{"compound": "SnSSe", "system": "sheet, on the lattice of PtSSe", "method": "PET-OMAD-S (machine-learned potential)", "lowest optical phonon at the zone centre (negative if imaginary) [cm⁻¹]": 137.4}
{"compound": "HfSSe", "system": "2D sheet, ε_xx = +1.6%, other strain components zero, x ∥ shortest lattice vector", "method": "LDA", "lowest optical phonon at the zone centre (negative if imaginary) [cm⁻¹]": 51.54}